{"formula": "SrCa4Ni5B5N5", "sg": "P4/n", "xc": "r2SCAN+rVV10", "mean atomic volume [A^3/atom]": 12}